formula	symmetry	system	functional	result
Mg2ZnPd	Fm-3m	-	GGA-PBE	calculated band gap 0.00 eV
PbCdSnTe3	P3m1	(11-20) surface, 4.4 Å film	PET-MAD-S 1.6 (machine-learned potential)	surface energy 0.14 J/m²